transition-state theory on rev-vdW-DF2//r2SCAN+rVV10 (no better than guessing on published processes) gives the initial uptake of (1-ethyl-1,4-cyclohexadiene)(ethylbenzene)ruthenium after the inhibitor pyridine (100 Pa; a layer with a one-molecule gap in each cell wherever it stays) on bare TiN(100) against amorphous SiO2 terminated by 4.1 OH per nm² (precursor at 10 Pa) (remark: this method missed its lab check on sticking probabilities; first steps on ideal surfaces, not a film's selectivity; one patch of a glass that a learned potential made; the limits are for a further step that takes 1 s or no time; the reference surface relaxed to a lower form; the slab has a lower form; this approach missed its lab check on selectivity; uptake on SiO2 is rough; uptake on TiN(100) may be too low) a lower limit of log10 of the uptake rate on TiN(100) over that on SiO2 (150 °C) of -54.5, a lower limit of log10 of the uptake rate on TiN(100) over that on SiO2 (250 °C) of -44.1, a lower limit of log10 of the uptake rate on TiN(100) over that on SiO2 (350 °C) of -36.9, a upper limit of log10 of the uptake rate on TiN(100) over that on SiO2 (150 °C) of -48.4, a upper limit of log10 of the uptake rate on TiN(100) over that on SiO2 (250 °C) of -36.3 and a upper limit of log10 of the uptake rate on TiN(100) over that on SiO2 (350 °C) of -29.7.